[r2SCAN meta-GGA] ZrN (Fm-3m), in shear on (001) along [100], other stresses relaxed: ε_⊥ (normal to the slip plane) at shear strain γ = 35% = 10.3 %